Simulation summary

## RuO2 (P4_2/mnm)
PBEsol results
D_calc: 7.160 g/cc
avg. NN distance rNN: 1.934 Å
cell length a: 4.466 Å
unit-cell parameter c: 3.094 Å
mean distance d_avg of the 6 nearest atoms from the Ru site: 1.960 Å
observed: density = 6.97 g/cm³ (tetragonal, relative density), a = 4.51, c = 3.11 Å (tetragonal)